Computed values

Formula	Space group	Case	Method	Remark	Result
rutile SnO2	P42/mnm	Al on Sn's site next to a vacancy of O, charge +2, spin 1/2, about Cs symmetry, nucleus: O with 1 Al at 1.91 Å and 2 Sn at 2.12 to 2.13 Å, 2.63 Å from the atom with the most spin, mean of 2 alike	PBEsol on HSE06 geometries	-	a_iso(¹⁷O) -5.49 MHz; ¹⁷O dipolar hyperfine coupling T (A∥ = a_iso + 2T) -14.0 MHz; ¹⁷O quadrupolar coupling constant CQ 4.69 MHz; ∫(ρ↑ − ρ↓) dV over the atom's Voronoi cell 0.091 electrons
monoclinic (P21/c) Hf0.5Zr0.5O2 with Sr on 3.12% of the cation sites and compensating vacancies on 1.56% of the O sites	-	clamped to the polar phase's (001) plane at +3% biaxial strain, in its own lowest orientation, one quasi-random Zr16Hf15SrO63 cell	DFT (LDA)	not checked against measurements	pseudocubic lattice parameter, shortest axis 5.065 Å; intermediate edge length of the pseudocubic cell 5.153 Å; largest of the three pseudocubic cell lengths 5.364 Å
amorphous SiO2 surface bearing 4.1 OH groups per nm²	-	reaction O-H* + MoCp2H2 → O-MoH(C5H5)2* + H2 (MoCp2H2 = bis(cyclopentadienyl)dihydridomolybdenum) at a full inhibitor layer of bis(dimethylamino)dimethylsilane (bound by SiMe2(NMe2)2 + H* → SiC4H12N* + C2H7N; 2.1 per nm²), 1.45 nm² periodic slab, gas held at 10 Pa	transition-state theory on r2SCAN+rVV10	not checked against measurements; one patch of a glass that a learned potential made; the separated products may be too high; the slab has a lower form; with estimated vibrations	activation energy from the local Arrhenius slope for gaseous product desorption at 250 °C 0.09 eV; log10 A (s⁻¹) for desorption of the gaseous product at 250 °C 12.3; log10 of the first-order rate constant for desorption of the gaseous product in s⁻¹ at 250 °C 11.5
wurtzite ZnO	P63mc	vacancy of O next to a vacancy of O, net spin 1 μB at charge +1 and 0 μB at charge 0	DD-r2SCAN	one charge is never the lowest (negative U); the pair isn't bound at some charges; such values missed their lab check	E_rel (q = +1, from the q = 0 geometry) 1.00 eV; Huang–Rhys factor in charge state +1, starting from the geometry of charge state 0 56; effective phonon frequency ħΩ for charge state +1 in the +1/0 configuration coordinate diagram 15 meV; E_rel (q = 0, from the q = +1 geometry) 1.07 eV; Huang–Rhys factor in charge state 0, starting from the geometry of charge state +1 48; effective phonon frequency ħΩ for charge state 0 in the +1/0 configuration coordinate diagram 19 meV
gaseous CuCl(thf)⁺	-	doublet, cation of: chloro(tetrahydrofuran)copper	ωB97X-D3(BJ)	-	q_Hirshfeld(Cu) 0.65 e; q_Hirshfeld(Cl) -0.04 e; Hirshfeld charge on the tetrahydrofuran ligand 0.39 e; Hirshfeld atomic spin population of copper 0.47; Hirshfeld atomic spin population of chlorine 0.48; Hirshfeld spin population on the tetrahydrofuran ligand 0.06
polar o-phase of HfO2 (Pca2₁)	-	+1% biaxial strain relative to the polar phase's (001) plane, lowest-energy orientation for this phase	DFT-PBEsol	not checked against measurements	energy difference from the polar Pca2_1 film, E − E_film(Pca2_1) -4.5 meV per formula unit
amorphous InGaZnO4 with a low mass density of 4.75 g cm⁻³	-	In atom (neighbours O at 2.06, 2.07, 2.18, 2.22 and 2.27 Å; nearest metal Ga at 3.07 Å; 5.11 Å from the defect) at an O vacancy (charge +1; the missing O was bonded to 1 In, 2 Ga and 1 Zn; nearest metals Ga at 1.9 Å, Ga at 2.1 Å, In at 2.3 Å, Zn at 2.5 Å and Ga at 2.9 Å)	HSE06 on r2SCAN geometries	a learned potential made the glass; this form is never the stable one in HSE06	l = 0 component of the spin population in the atom's PAW augmentation sphere 0.005 electrons; p-projected spin density integrated over the atomic PAW sphere 0.002 electrons; on-site d spin population (PAW sphere) 0.001 electrons
bond-cleaving attack of water, assisted by ethylenediamine (en), on the Si–N bond of the Si3N4 cluster model Si(OH)3-N(SiH3)2 in the aqueous phase	-	3 additional explicit H₂O, etchant at 1 mol L⁻¹, associative reaction path	r2SCAN-D4/SMD//B3LYP-D4	this method missed its lab check; the change with temperature is unreliable; ωB97M-V's Si-N barriers are far below those from measured etch rates	log10 of the Eyring rate constant per bond (s⁻¹) at 80 °C and 1 M etchant 3.4
clean Ru(0001)	-	reaction Ru(EtCp)2 → C14H17Ru* + H* (by C-H scission; Ru(EtCp)2 = bis(ethylcyclopentadienyl)ruthenium) at a full inhibitor layer of methoxytrimethylsilane (bound by SiMe3(OMe) → SiC4H11O* + ½ H2; 2.5 per nm²), 1.57 nm² periodic slab, gas held at 10 Pa	transition-state theory on r2SCAN+rVV10	not checked against measurements; an unconfirmed saddle; assumes that the H is carried off; with estimated vibrations	log10 of the site-normalised net rate (s⁻¹) at 150 °C, parallel reactions not considered -6.2; log10 of the site-normalised net rate (s⁻¹) at 250 °C, parallel reactions not considered -5.4; log10 of the site-normalised net rate (s⁻¹) at 350 °C, parallel reactions not considered -4.7
reactant complex of the gas-phase reaction Al(CH3CH(CH3)O)(CH3)2 + Si(OH)(OSiH3)3 → Al(OSi(OSiH3)3)(CH3)2 + CH3CH(CH3)OH	-	singlet; second reactant: a molecular model of a lone silanol; surface modeled: silica	ωB97X-D3(BJ)	-	entropy difference ΔS vs. free reactants (298 K, 1 bar) -253.1 J/(mol K); length of the additional Al-O bond between the two reactants 1.96 Å; MBO of the extra Al–O bond between the two reactants 0.46; q_Hirshfeld (first reactant fragment) -0.14 e
hexagonal VSi2	-	r²SCAN geometry	DFT-HSE06	-	average Fermi velocity 4.09 ×10⁵ m/s
antipolar orthorhombic (Pbca) ZrO2 with Y on 12.5% of the cation sites and compensating vacancies on 3.12% of the O sites, with the dopants filling adjacent cation planes in turn, normal to the polar phase's a axis	-	Zr28Y4O62 supercell, zero stress	DFT (LDA)	not checked against measurements	theoretical energy band gap (counting any defect levels) 3.67 eV
zinc-blende SiC	-	B interstitial (B_i), q = +3, without phonon-carrier scattering	HSE06 (partly with r2SCAN force constants) + T-matrix and Boltzmann transport	the same calculation in r2SCAN missed its lab check on dopants that give free carriers; the defect's scattering is probably a little low; may not be converged in the phonon mesh	lattice contribution to the thermal conductivity at 300 K with 1 × 10¹⁷ defects per cm³ 541 W/mK; phonon heat conductivity for 1 × 10¹⁸ defects per cubic centimetre at 300 K 536 W/mK; phononic thermal conductivity at 300 K with 1 × 10¹⁹ defects per cubic centimetre 496 W/mK; lattice thermal conductivity κL (300 K, 1e20 defects/cm³) 363 W/mK; lattice thermal conductivity (LTC) with 1 × 10^21 defects/cm^3 at T = 300 K 214 W/mK
clean Mo(110)	-	reaction MeSH → CH3S* + H* (MeSH = methanethiol), slab cell with a surface area of 1.12 nm²	rev-vdW-DF2//r2SCAN+rVV10	not checked against measurements	ΔE, separated reactants → adsorbed products -3.23 eV
antipolar Pbca phase of Hf0.25Zr0.75O2 with uncompensated oxygen vacancies at 1.56% of the oxygen sites	-	fully relaxed Zr24Hf8O63 supercell, one special quasi-random structure	HSE06 on r2SCAN+rVV10 geometries	not checked against measurements	theoretical energy band gap (counting any defect levels) 2.38 eV
Σ19 (32-50)[0001] symmetric tilt grain boundary in hcp Hf	-	-	DFT-PBEsol	not checked against measurements; the work of separation may be too high; may not be converged; may depend on the cell's size	interfacial work of separation 3.66 J/m²